DFT results

r²SCAN+U gives CaV4O10 (space group #2) a density of 3.34 g/cm³ and an energy above competing phases of 6 meV/atom.
r²SCAN+U predicts that Zn2VO4 (space group #74) has a density of 5.52 g/cm³ and an energy above competing phases of 20 meV/atom. When Zn2VO4 (Fd-3m) is measured, the density is 5200 kg/m³.
PBEsol gives In3Se4 (space group R-3m) a density of 6.29 g/cm³, an energy above competing phases of -8 meV/atom and a states at Fermi level of 0.15 per eV per atom.
r²SCAN gives La4GaTe3 (space group #13) a density of 6.16 g/cm³, an energy above competing phases of 6 meV/atom, a cohesive energy of 4.75 eV/atom and a states at Fermi level of 0.37 per eV per atom.